{"compound": "Ni2Si (001) (Pnma) on a Cr2AlC (0001) (P63/mmc) substrate", "method": "r2SCAN+rVV10", "ideal work of separation [J m-2]": 4.64, "minimum atom–atom distance between film and substrate [Å]": 2.33, "contact potential difference Φ(film) − Φ(substrate) [eV]": 0.270}
{"compound": "Pm-3m Fe4N(100) on P63/mcm Nb5N6(10-10), fit 2", "method": "r2SCAN+rVV10", "ideal work of separation [J m-2]": 4.52, "minimum atom–atom distance between film and substrate [Å]": 1.94, "contact potential difference Φ(film) − Φ(substrate) [eV]": 1.10}
{"compound": "Pnma GeS(100) on P63mc BeO(10-10)", "method": "r2SCAN+rVV10", "ideal work of separation [J m-2]": 0.463, "minimum atom–atom distance between film and substrate [Å]": 2.80, "potential step due to the interface dipole [eV]": 0.526}
{"compound": "Immm Rb2PtS2(011) on F-43m AlP(110)", "method": "r2SCAN+rVV10", "ideal work of separation [J m-2]": 0.294, "minimum atom–atom distance between film and substrate [Å]": 3.35, "potential step due to the interface dipole [eV]": -1.74}
{"compound": "GaN (100) (F-43m) on a LiF (100) (Fm-3m) substrate", "method": "r2SCAN+rVV10", "ideal work of separation [J m-2]": 1.08, "minimum atom–atom distance between film and substrate [Å]": 1.93, "potential step due to the interface dipole [eV]": 1.52}
{"compound": "ScS (100) (Fm-3m) on a Sb2S3 (100) (Pnma) substrate", "method": "r2SCAN+rVV10", "remark": "this method failed a lab check: work of separation", "ideal work of separation [J m-2]": 0.991}
{"compound": "Cu2HgGeS4 (103) (I-42m) on a CuGaS2 (103) (I-42d) substrate, lattice match 2", "method": "r2SCAN+rVV10", "ideal work of separation [J m-2]": 1.50, "minimum atom–atom distance between film and substrate [Å]": 2.25, "potential step due to the interface dipole [eV]": -0.645}
{"compound": "HoRh (110) (Pm-3m) on an AlAs (110) (F-43m) substrate", "method": "r2SCAN+rVV10", "remark": "this method failed a lab check: work of separation", "ideal work of separation [J m-2]": 2.18}
{"compound": "GaN (0001)B (P63mc) on a MoS2 (0001) (R3m) substrate, lattice match 2", "method": "r2SCAN+rVV10", "ideal work of separation [J m-2]": 0.661, "minimum atom–atom distance between film and substrate [Å]": 2.33, "potential step due to the interface dipole [eV]": 0.219}
{"compound": "I-42d CdSiAs2(110) on P-3m1 CaCd2Sb2(0001)", "method": "r2SCAN+rVV10", "ideal work of separation [J m-2]": 0.594, "minimum atom–atom distance between film and substrate [Å]": 2.60, "potential step due to the interface dipole [eV]": 0.784}
{"compound": "SrMg (100) (Pm-3m) on a NaScO2 (10-14) (R-3m) substrate", "method": "r2SCAN+rVV10", "remark": "this method failed a lab check: work of separation", "ideal work of separation [J m-2]": 0.851}
{"compound": "NaCl (100) (Fm-3m) on an Ag2ZnSnS4 (110) (I-42m) substrate, lattice match 2", "method": "r2SCAN+rVV10", "ideal work of separation [J m-2]": 0.212, "minimum atom–atom distance between film and substrate [Å]": 2.62, "potential step due to the interface dipole [eV]": -1.00}
{"compound": "P42/mnm GeO2(100) on P42/mnm TiO2(100)", "method": "r2SCAN+rVV10", "ideal work of separation [J m-2]": 2.66, "minimum atom–atom distance between film and substrate [Å]": 1.89, "potential step due to the interface dipole [eV]": 0.965}
{"compound": "C2/c PrNbO4(110) on C2/c BiVO4(11-1)", "method": "r2SCAN+rVV10", "ideal work of separation [J m-2]": 2.10, "minimum atom–atom distance between film and substrate [Å]": 2.33, "potential step due to the interface dipole [eV]": -1.61}
{"compound": "Li3TaO4 (001) (C2/c) on a MoTe2 (0001) (P63/mmc) substrate", "method": "r2SCAN+rVV10", "ideal work of separation [J m-2]": 0.377, "minimum atom–atom distance between film and substrate [Å]": 3.15, "potential step due to the interface dipole [eV]": 0.319}
{"compound": "C (0001) (P63/mmc) on a Ti (0001) (P63/mmc) substrate", "method": "r2SCAN+rVV10", "ideal work of separation [J m-2]": 2.05, "minimum atom–atom distance between film and substrate [Å]": 2.20, "contact potential difference Φ(film) − Φ(substrate) [eV]": -0.434}
{"compound": "AlSb (110) (F-43m) on a SrS2 (001) (I4/mcm) substrate, lattice match 3", "method": "r2SCAN+rVV10", "ideal work of separation [J m-2]": 1.58, "minimum atom–atom distance between film and substrate [Å]": 2.20, "potential step due to the interface dipole [eV]": -1.36}
{"compound": "RuO2 (100) (P42/mnm) on an AlTaO4 (010) (Pbcn) substrate", "method": "r2SCAN+rVV10", "remark": "this method failed a lab check: work of separation", "ideal work of separation [J m-2]": 1.10}
{"compound": "Cu6Sn5 (110) (C2/c) on a TiSi2 (010) (Fddd) substrate", "method": "r2SCAN+rVV10", "ideal work of separation [J m-2]": 2.31, "minimum atom–atom distance between film and substrate [Å]": 2.26, "contact potential difference Φ(film) − Φ(substrate) [eV]": -0.0319}
{"compound": "Cmcm Hf3AlN(001) on Pnma FeB(110)", "method": "r2SCAN+rVV10", "ideal work of separation [J m-2]": 3.89, "minimum atom–atom distance between film and substrate [Å]": 2.15, "contact potential difference Φ(film) − Φ(substrate) [eV]": -0.866}
{"compound": "Ni3Si (111) (Pm-3m) on a Cu (100) (Fm-3m) substrate, lattice match 4", "method": "r2SCAN+rVV10", "ideal work of separation [J m-2]": 3.62, "minimum atom–atom distance between film and substrate [Å]": 2.33, "contact potential difference Φ(film) − Φ(substrate) [eV]": 0.496}
{"compound": "Fm-3m Pt(110) on I-42m V3S(110)", "method": "r2SCAN+rVV10", "ideal work of separation [J m-2]": 4.25, "minimum atom–atom distance between film and substrate [Å]": 2.40, "contact potential difference Φ(film) − Φ(substrate) [eV]": 1.82}
{"compound": "TaNi3 (010) (Pmmn) on a TaP (101) (I41md) substrate", "method": "r2SCAN+rVV10", "ideal work of separation [J m-2]": 4.50, "minimum atom–atom distance between film and substrate [Å]": 2.09, "contact potential difference Φ(film) − Φ(substrate) [eV]": 0.0104}
{"compound": "Zr9S2 (001) (I41/amd) on a TaB (010) (Cmcm) substrate", "method": "r2SCAN+rVV10", "ideal work of separation [J m-2]": 5.00, "minimum atom–atom distance between film and substrate [Å]": 2.64, "contact potential difference Φ(film) − Φ(substrate) [eV]": -0.759}
{"compound": "Co (111) (Fm-3m) on a V2B3 (010) (Cmcm) substrate", "method": "r2SCAN+rVV10", "ideal work of separation [J m-2]": 4.62, "minimum atom–atom distance between film and substrate [Å]": 2.36, "contact potential difference Φ(film) − Φ(substrate) [eV]": 0.993}
{"compound": "Na (100) (Im-3m) on a W2B (211) (I4/mcm) substrate", "method": "r2SCAN+rVV10", "ideal work of separation [J m-2]": 1.37, "minimum atom–atom distance between film and substrate [Å]": 2.60, "contact potential difference Φ(film) − Φ(substrate) [eV]": -2.25}
{"compound": "P-31m Ta2N(10-10) on Pm-3m LaMg(110)", "method": "r2SCAN+rVV10", "ideal work of separation [J m-2]": 2.90, "minimum atom–atom distance between film and substrate [Å]": 2.23, "contact potential difference Φ(film) − Φ(substrate) [eV]": 0.889}
{"compound": "MgAu (110) (Pm-3m) on a NaAlF4 (010) (Cmcm) substrate", "method": "r2SCAN+rVV10", "remark": "this method failed a lab check: work of separation", "ideal work of separation [J m-2]": 0.334}
{"compound": "Ti3AlN (100) (Pm-3m) on an YSi2 (001) (I41/amd) substrate", "method": "r2SCAN+rVV10", "ideal work of separation [J m-2]": 3.87, "minimum atom–atom distance between film and substrate [Å]": 2.56, "contact potential difference Φ(film) − Φ(substrate) [eV]": -0.765}
{"compound": "CdCN2 (01-12) (R-3m) on a TiO2 (101) (P42/mnm) substrate, lattice match 2", "method": "r2SCAN+rVV10", "ideal work of separation [J m-2]": 0.773, "minimum atom–atom distance between film and substrate [Å]": 2.16, "potential step due to the interface dipole [eV]": -0.966}
{"compound": "WSi2 (001) (I4/mmm) on a HoMg (110) (Pm-3m) substrate", "method": "r2SCAN+rVV10", "ideal work of separation [J m-2]": 3.66, "minimum atom–atom distance between film and substrate [Å]": 2.69, "contact potential difference Φ(film) − Φ(substrate) [eV]": 0.871}
{"compound": "Fm-3m PtIn2(110) on Fm-3m TiN(100)", "method": "r2SCAN+rVV10", "ideal work of separation [J m-2]": 1.15, "minimum atom–atom distance between film and substrate [Å]": 2.26, "contact potential difference Φ(film) − Φ(substrate) [eV]": 1.68}